Simulation summary

Formula	Space group	Case	Functional	Remark	Workfunction [eV]
ThCr2Si2-type BaRh2As2	I4/mmm	(101) surface, 7.7 Å film	DFT-PBEsol	-	3.82
AlBP2	C2/m, No. 12	(100) slab, 17.7 Å thin film	DFT-PBEsol	-	5.26
SbGaSe2Te	Cm, No. 8	freestanding sheet, 2L	DFT (LDA)	doubtful	4.79
Ba2IrO4	-	(001) film, about 13 Å thick (on the ordered crystal's own axes)	DFT (LDA)	-	2.36
B1 ThSb	-	(001) slab, 18.9 Å thin film	DFT (LDA)	-	3.72
MgO	-	(0001) film, about 11 Å thick, with Ni for the outermost Mg	DFT-PBE	-	4.81
Fe3Ni4	C2/m, No. 12	(001) slab, 17.4 Å thin film	DFT-PBE	-	4.57
NiP	Pbca, No. 61	(010) slab, 10.3 Å thin film	DFT-PBE	-	5.14